First-principles data

With PBE, we obtain for the (111) facet of full-Heusler Ni2ZrSn (NM calculation) a surface energy per unit area of 1.57 J/m^2.